Simulation summary

ωB97M-V//r2SCAN+rVV10 run on atomic H adsorbed on α-cristobalite SiO2(101) with 2.4 OSiMe3 and 2.4 OH per nm², coverage 0.61 per nm², reacted: CH4 (with CH3 from the surface, unbound) (remark: not checked against measurements; one of several forms of this termination; other products may be lower) finished: reactive chemisorption energy, gas-phase reference (negative = exothermic) = -0.88 eV
r2SCAN+rVV10 run on ClF3 on Si(100)-(2×1) with each dimer atom capped by a single H, coverage 0.85 per nm², reacted: split into Cl (on Si) and 3 × F (on Si), 3 Cl-F bonds opened (remark: not checked against measurements; other products may be lower) finished: reactive chemisorption energy, gas-phase reference (negative = exothermic) = -11.08 eV
ωB97M-V//r2SCAN+rVV10 run on EtOH adsorbed on bare monoclinic HfO2(001), coverage 0.95 per nm², reacted: split into C2H5O (on Hf) and H (on O), 1 O-H bond opened (remark: the surface is metastable, as it has a lower form; other products may be lower) finished: reactive chemisorption energy, gas-phase reference (negative = exothermic) = -2.81 eV